At the hybrid DFT (HSE06) level, Sc2PAs in R-3m shows a calculated bandgap energy of 0.00 eV.
When ZnS (4H, P63mc) at ambient pressure is measured, the band gap is 3.85 eV. According to hybrid DFT (HSE06), 4H-ZnS in P63mc (at 5 GPa) has a calculated min. direct gap of 3.624 eV.
According to WC, KMg₄Sb₃ in R3̄m, #166 has a bulk modulus of 30 GPa.
According to DFT (PBEsol), PbCd₃Se₂Te₂ in Cm, #8 has a cell parameter a of 15.97 Å, a unit-cell edge length b of 4.435 Å, a unit-cell edge length c of 7.543 Å, a calculated density of 6.237 g cm⁻³, an average nearest-neighbour interatomic distance of 2.712 Å and a conventional unit-cell parameter β of 107.3 deg.
At the hybrid DFT (HSE06) level, NaZnCl3 in R-3 (on the lattice of NaMnCl3) (remark: without LO-TO splitting) shows a highest phonon wavenumber at q = 0 (without LO–TO splitting) of 243 1/cm.
According to DFT (r2SCAN), BaZnGa2Al in I-4m2 has a ρph(300 K) in the ab plane of 22.90 micro-ohm cm, a phonon contribution to the c-axis resistivity at 300 K of 41.79 micro-ohm cm, an electron-phonon coupling strength λ of 0.507 and a mean free path le of conduction electrons at 300 K of 7.025 nm.
When unstrained CdSe (zincblende, F-43m) is measured, the zone-centre TO phonon is 169 cm⁻¹ (300 K). According to SevenNet-l3i5 (machine-learned potential), cubic cadmium selenide in F4̄3m, #216 ([110] axis strained uniaxially by +3%) (remark: without LO-TO splitting) has a highest phonon wavenumber at q = 0 (without LO–TO splitting) of 161 1/cm.
At the hybrid DFT (HSE06) level, Mg₂BeZnSe₄ in I4̄2m, #121 shows a lowest zone-centre optic mode frequency (negative when imaginary) of 84.65 1/cm.
At the mTASK level, B₇NP₆ in I4̄m2, #119 shows an electron band mass of 0.31 m_0.
At the hybrid DFT (HSE06) level, Ag₂PbBr₄ in C2/m, #12 ((010) biaxial strain, ε = +0.75%) shows a calculated min. direct gap of 3.632 eV.
At the HISS+SOC level, ordered Hg₀.₂₅Zn₀.₇₅Se₀.₂₅Te₀.₇₅ in Pmm2, #25 (shear strain of +1.12% between the [100] and [010] directions) shows a calculated min. direct gap of 1.408 eV, an E_strain of 0.178 meV/atom and a stress in shear of 0.179 GPa.
According to rVV10, SnPtS₂Se₂ in P3̄m1, #164 ((0001) biaxial strain, ε = +2%) has a lowest zone-centre optic mode frequency (negative when imaginary) of 33.58 1/cm.
At the DFT (PBEsol) level, ordered K₀.₂₅Rb₀.₇₅SrBi in I4mm, #107 shows a Voigt–Reuss–Hill shear modulus of 6.15 GPa, a polycrystalline Young's modulus (Hill) of 16.23 GPa, a maximum zone-centre phonon frequency ω_max of the modelled cell of 143.2 1/cm, an E_mix (ref. RbSrBi and KSrBi, both P4/nmm) of 0.605 meV/atom, a Hill-averaged Poisson ratio of 0.318 and a longitudinal sound velocity vl (polycrystalline) of 2.273 km s⁻¹.
At the DFT (r2SCAN) level, Rb₂Li₂ThO₄ in C2/m, #12 ((010) biaxial strain, ε = +0.75%) shows an E_strain of 0.724 meV/atom and an avg. in-plane stress (+ = tension) of 0.940 GPa.
According to MACE-MPA-0 (machine-learned potential), TiSiC₂ in P4̄m2, #115 ([001] axis strained uniaxially by +1%) has an E_strain of 0.465 meV/atom and a longitudinal stress in uniaxial tension (+) or compression (−) of 1.239 GPa.
At the hybrid DFT (HSE06) level, K₂CoF₂Br₂ in C2/m, #12 ((001) biaxial strain, ε = +2%) (remark: doubtful: two programs disagree under PBEsol) shows a calculated bandgap energy of 4.68 eV.